* unfunctionalized (10-10) face of ZnO in the wurtzite structure, Cl atom (in Cl3Si; bonded to Si; Cl-Si 2.07 Å; one of 2 alike) of the adsorbed product of the step Si2Cl6 → SiCl3* + SiCl3* (SiCl3 = trichlorosilyl), coverage 0.75 per nm²: HSE06 ΔSCF on r2SCAN+rVV10 geometries (remark: its lab check passed, but had no case like this; the product may have lower forms) Cl 2p3/2 BE (vs. E_vac of the adsorbate-free surface, one-point calibration to experiment) 204.52 eV
* 0.25 ML O(fcc)/Ir(111)-(2×2), Cl atom (in Cl4Mo; bonded to Mo, and to Ir of the surface; Cl-Mo 2.81 Å, Cl-surface Ir 2.40 Å) of reacted MoCl5 (split into Cl4Mo (on Ir and O) and Cl (on Ir)), coverage 0.98 per nm²: r2SCAN ΔSCF on r2SCAN+rVV10 geometries (remark: its lab check passed, but had no case like this; other products may be lower) Cl 2p3/2 binding energy (referenced to the Fermi level, calibrated to one measured line) 197.49 eV